First-principles data

formula	symmetry	system	theory	C-site substitutional solution enthalpy of Cl [eV]	C-site substitutional solution enthalpy of Cl at solute saturation [eV]	volume change per Cl atom substituting for C [Å³]
Zr2TaC3	I4/mmm	dilute Cl solute	r²SCAN	-0.17	2.63	12.0
211 MAX phase V2AlC	-	single chlorine impurity atom	r²SCAN	2.10	4.56	8.6
ordered Ta0.5Nb2.5C2	C2/m	single chlorine impurity atom	r²SCAN	1.75	3.88	10.4